Simulation summary

| Compound | Space group | Functional | Result |
|---|---|---|---|
| rhombohedral MgCo₂F₆ (magnesium cobalt fluoride) | #146 | r2SCAN+U shifted to the HSE06 gap | refractive index at 589 nm (E ⊥ c) 1.48; index of refraction for c-polarized light (589 nm) 1.47 |
| orthorhombic ScAgSbS₄ | #74 | r²SCAN | stiffness matrix element C44 27.9 GPa; stiffness matrix element C55 29.3 GPa; stiffness matrix element C66 15.0 GPa |
| tetragonal MnCoSi₂ (manganese cobalt silicide) | #123 | r²SCAN | net magnetization 0.038 T; electron spin polarisation at εF 22 % |
| monoclinic NaMoF₄ (sodium molybdenum fluoride) | #14 | r2SCAN+U | Neel temperature 4.3 K; magnetic transition temperature from mean-field theory (MFT) 7.8 K; Weiss constant θ -0.46 K; magnon band width 2.0 meV; fastest spin-wave speed 0.38 km s⁻¹; lowest magnon velocity 0.13 km s⁻¹ |
| monoclinic Ta-Nb-Mo compound TaNb₆Mo₂ | #12 | r²SCAN | unscreened plasma energy of the conduction electrons 6.30 eV; lowest bare plasma energy over all polarisations 5.65 eV; energy of the lowest plasmon mode 10.71 eV; −ε′/ε″ (633 nm) 0.12; total solar absorptance of an opaque surface 32 %; T_vis of a 10 nm film 18 % |
| monoclinic YScIn₂Te₄ (yttrium scandium indium telluride) | #10 | r2SCAN+rVV10 | optical absorption per unit volume of a small spherical particle in water between 400 and 700 nm 6.3 μm²/μm³; optical absorption per unit volume of a small spherical particle in water between 700 and 1350 nm 0.84 μm²/μm³ |
| Cu3GaTe4 | R3m | HSE | calculated energy gap 0.0 eV |
| tetragonal ordered Na₀.₅Li₀.₅CuF₄ | #97 | r²SCAN | cell volume per atom 11 Å³/atom |